Simulation summary

| formula | space group | system | method | calculated band gap [eV] |
|---|---|---|---|---|
| (11-20) Bi2CaO6 surface | No. 162 | 8.3 Å film | LDA | 0.80 |
| Zr6CO2 | No. 162 | - | HSE06 | 0.00 |
| Mo2NbS2Se4 | No. 8 | - | OFR2 | 0.00 |
| SnNi2Y2 | - | (010)-cut slab, about 11 Å thick, with Pt for the outermost Ni | HISS | 0.00 |